Compound & System & Method & Remark & Result \\
\hline
a (100) superlattice of rutile TiO2 and SiO2 & 3 and 3 cation planes in turn, stress-free, space group P2/m & r2SCAN+rVV10 & not checked against measurements & share of O in the valence band edge 0.99; share of Ti in the conduction band edge 0.88; share of O in the conduction band edge 0.10 \\
rutile TiO2 with 2 N for O and 1 O vacancy in 8 formula units & lowest arrangement found, stress-free, space group Imm2 & r2SCAN+rVV10 & not checked against measurements & share of O in the valence band edge 0.73; share of N in the valence band edge 0.20; share of Ti in the valence band edge 0.08; share of Ti in the conduction band edge 0.94; share of O in the conduction band edge 0.05 \\
perovskite SrTiO$_{3}$/CaTiO$_{3}$ (110) superlattice & sublayers of 1 and 1 cation planes, respectively, stress-free P42mc structure & r2SCAN+rVV10 & not checked against measurements & share of O in the valence band edge 0.96; share of Ti in the conduction band edge 0.94 \\
Lu-doped anatase TiO$_{2}$ with 1 Lu on the Ti sublattice and 1 H at interstitial sites per 8 f.u. & stress-free Cm structure, most stable atomic arrangement found & r2SCAN+rVV10 & not checked against measurements; 4f levels left out & share of O in the valence band edge 0.97; share of Ti in the conduction band edge 0.97 \\
Ca-substituted perovskite SrZrO$_{3}$ (2 Ca on Sr sites per 8 formula units) & one SQS supercell relaxed to zero stress, P21/m symmetry & r2SCAN+rVV10 & not checked against measurements & share of O in the valence band edge 0.95; share of Zr in the conduction band edge 0.85; share of O in the conduction band edge 0.07; share of Sr in the conduction band edge 0.07 \\
rutile TiO2 & (110) film clamped to the lattice of MoO2, space group Imma & r2SCAN+rVV10 & not checked against measurements & share of O in the valence band edge 0.93; share of Ti in the valence band edge 0.07; share of Ti in the conduction band edge 0.93; share of O in the conduction band edge 0.07 \\
perovskite BaCeO3 & stress-free, space group Pnma & r2SCAN+rVV10 & not checked against measurements & share of O in the valence band edge 0.72; share of Ce in the valence band edge 0.26; share of Ce in the conduction band edge 1 \\
perovskite SrTiO$_{3}$/LaScO$_{3}$ (111) superlattice & bilayer period of 2 + 2 cation planes, mechanically free, symmetry P1 & r2SCAN+rVV10 & not checked against measurements & share of O in the valence band edge 0.95; share of Ti in the conduction band edge 0.80; share of O in the conduction band edge 0.09; share of Sc in the conduction band edge 0.06 \\
a (001) superlattice of rock-salt MgO and CaO & 1 and 1 cation planes in turn, stress-free, space group P4/mmm & r2SCAN+rVV10 & not checked against measurements & share of O in the valence band edge 0.97; share of Mg in the conduction band edge 0.44; share of O in the conduction band edge 0.37; share of Ca in the conduction band edge 0.18 \\
perovskite BaTiO3 with 1 Mg for Ba in 8 formula units & stress-free, space group P4mm & r2SCAN+rVV10 & not checked against measurements & share of O in the valence band edge 0.99; share of Ti in the conduction band edge 0.97 \\
a (001) superlattice of rutile TiO2 and GeO2 & 7 and 1 cation planes in turn, stress-free, space group C2/m & r2SCAN+rVV10 & not checked against measurements & share of O in the valence band edge 0.98; share of Ti in the conduction band edge 0.90; share of O in the conduction band edge 0.06 \\
C-substituted perovskite SrTiO$_{3}$ (1 C on Ti sites per 8 formula units) & P1 space group, no applied stress & r2SCAN+rVV10 & not checked against measurements & share of O in the valence band edge 0.98; share of Ti in the conduction band edge 0.94 \\
Ga-substituted perovskite SrTiO$_{3}$ (1 Ga_Ti + 1 H_i per 8 f.u.) & lowest-energy configuration found, zero stress, space group Pm & r2SCAN+rVV10 & not checked against measurements; its symmetry isn't settled & share of O in the valence band edge 0.98; share of Ti in the conduction band edge 0.94 \\
rutile-type TiO$_{2}$ with 1 substitutional Ga on the Ti sublattice and 1 interstitial Li per 8-formula-unit cell & lowest-energy configuration found, relaxed to zero stress, space group P$\bar{1}$ & r2SCAN+rVV10 & not checked against measurements & share of O in the valence band edge 0.97; share of Ti in the conduction band edge 0.92; share of O in the conduction band edge 0.07 \\
perovskite-type SrHfO$_{3}$ in which yttrium replaces 1 of the hafnium atoms and fluorine replaces 1 of the oxygen atoms in 8 formula units & lowest-energy config. found, stress σ = 0, s.g. P1 & r2SCAN+rVV10 & not checked against measurements & share of O in the valence band edge 0.85; share of Y in the valence band edge 0.10; share of Hf in the conduction band edge 0.85; share of Sr in the conduction band edge 0.10; share of O in the conduction band edge 0.05 \\
a (001) superlattice of rutile TiO2 and SnO2 & 3 and 3 cation planes in turn, stress-free, space group Amm2 & r2SCAN+rVV10 & not checked against measurements & share of O in the valence band edge 0.99; share of Ti in the conduction band edge 0.88; share of O in the conduction band edge 0.06; share of Sn in the conduction band edge 0.06 \\
Al-doped rutile TiO$_{2}$ with 2 Al replacing Ti and 1 O vacancy per 16 formula units & lowest arrangement found, (001) film clamped to the lattice of RuO2, space group Fmm2 & r2SCAN+rVV10 & not checked against measurements; the rutile cell can't hold a distortion that may lower it & share of O in the valence band edge 0.99; share of Ti in the conduction band edge 0.95 \\
TiO$_{2}$/SiO$_{2}$ superlattice (rutile phase, (100) stacking) & sublayers of 7 and 1 cation planes, respectively, stress-free P2/m structure & r2SCAN+rVV10 & not checked against measurements & share of O in the valence band edge 0.99; share of Ti in the conduction band edge 0.94; share of O in the conduction band edge 0.05 \\
Ba-substituted perovskite SrTiO$_{3}$ (3 Ba on Sr sites per 4 formula units) & lowest-energy configuration found, zero stress, space group Pm & r2SCAN+rVV10 & not checked against measurements; a lower form of the perovskite cell exists & share of O in the valence band edge 0.99; share of Ti in the conduction band edge 0.90; share of O in the conduction band edge 0.08 \\
perovskite SrTiO3 & (001) film clamped to the lattice of LaNiO3, space group I4cm & r2SCAN+rVV10 & not checked against measurements & share of O in the valence band edge 0.96; share of Ti in the conduction band edge 0.95 \\
TiO$_{2}$ in the rutile structure & (110) film at +3% biaxial strain, space group Ima2 & r2SCAN+rVV10 & not checked against measurements & share of O in the valence band edge 0.98; share of Ti in the conduction band edge 0.95; share of O in the conduction band edge 0.05 \\
TiO$_{2}$ in the rutile structure & (100) film clamped to the lattice of SnO2, space group Pnn2 & r2SCAN+rVV10 & not checked against measurements & share of O in the valence band edge 0.99; share of Ti in the conduction band edge 0.93; share of O in the conduction band edge 0.07 \\
perovskite SrTiO3 with 1 Hf for Ti in 4 formula units & (001) film clamped to the lattice of SrVO3, space group P4 & r2SCAN+rVV10 & not checked against measurements; for one orientation of the dopants & share of O in the valence band edge 0.96; share of Ti in the conduction band edge 0.96 \\
Ca-substituted Ruddlesden-Popper Sr$_{2}$TiO$_{4}$ (2 Ca on Sr sites per 4 f.u.) & stress-free Cm structure, most stable atomic arrangement found & r2SCAN+rVV10 & not checked against measurements; its symmetry isn't settled & share of O in the valence band edge 0.97; share of Ti in the conduction band edge 0.95 \\
Hf-substituted Ruddlesden-Popper Sr$_{2}$TiO$_{4}$ (1 Hf on Ti sites per 4 f.u.) & fully relaxed, space group P4/m & r2SCAN+rVV10 & not checked against measurements & share of O in the valence band edge 0.97; share of Ti in the conduction band edge 0.95 \\
anatase TiO2 with 2 Sc for Ti and 1 O vacancy in 8 formula units & lowest arrangement found, stress-free, space group P1 & r2SCAN+rVV10 & not checked against measurements; the anatase cell is probably only metastable; the anatase cell is partly reconstructed & share of O in the valence band edge 0.94; share of Ti in the conduction band edge 0.95; share of O in the conduction band edge 0.05 \\
rutile TiO2 with 1 Si for Ti in 8 formula units & (110) film clamped to the lattice of RuO2, space group P1 & r2SCAN+rVV10 & not checked against measurements; for one orientation of the dopants & share of O in the valence band edge 1; share of Ti in the conduction band edge 0.93; share of O in the conduction band edge 0.06 \\
rutile TiO2 with 1 Sn for Ti in 8 formula units & (110) film clamped to the lattice of RuO2, space group C2/m & r2SCAN+rVV10 & not checked against measurements & share of O in the valence band edge 1; share of Ti in the conduction band edge 0.95; share of O in the conduction band edge 0.05 \\
Sr-doped anatase TiO$_{2}$ with 1 Sr substituting for Ti and 1 oxygen vacancy per 8 formula units & lowest-energy config. found, stress σ = 0, s.g. P1 & r2SCAN+rVV10 & not checked against measurements; the anatase cell is probably only metastable; the anatase cell is partly reconstructed & share of O in the valence band edge 0.97; share of Ti in the conduction band edge 0.93; share of O in the conduction band edge 0.07 \\
Ruddlesden-Popper Sr3Ti2O7 & stress-free, space group I4/mmm & r2SCAN+rVV10 & not checked against measurements & share of O in the valence band edge 0.98; share of Ti in the conduction band edge 0.94 \\
perovskite phase of CdTiO$_{3}$ & stress-free, space group Pna21 & r2SCAN+rVV10 & not checked against measurements & share of O in the valence band edge 0.89; share of Cd in the valence band edge 0.09; share of Ti in the conduction band edge 0.95 \\
Zn/Ta co-substituted anatase TiO$_{2}$ with 2 Zn and 4 Ta on the Ti sublattice per 12 f.u. & lowest-energy configuration found, relaxed to zero stress, space group P$\bar{1}$ & r2SCAN+rVV10 & not checked against measurements & share of O in the valence band edge 0.75; share of Zn in the valence band edge 0.19; share of Ti in the conduction band edge 0.80; share of Ta in the conduction band edge 0.11; share of O in the conduction band edge 0.08 \\